Compound, Space group, Method, ΔH_f [eV atom⁻¹]
ScNiSi, Pnma, PBE, -0.89
CeRu6B4, P-6, r²SCAN, -0.22
cubic CsNaCl2, "Fm-3m, No. 225", r2SCAN+rVV10, -2.03
Hf3BeN, Cmcm, r²SCAN, -0.92
hexagonal GdOs3B, "P6_3/mmc, No. 194", r²SCAN, 0.08
orthorhombic Na2PtP, "Cmcm, No. 63", r²SCAN, -0.61
monoclinic Cs2NaP7, "Cm, No. 8", r²SCAN, -0.49
monoclinic Rb3Co2O5, "Cm, No. 8", r2SCAN+U, -1.35